DFT results

compound  symmetry  system  functional  remark  vertical photoionization energy (electron release from charge -5) [eV]
HfZrO4  No. 7  substitutional Sb on the Hf site, spin magnetic moments of 1 and 0 μB in charge states -4 and -5, respectively  HISS  one charge is never the lowest (negative U); the same atoms are lower as another defect; an unsure charge correction; such values missed their lab check  2.34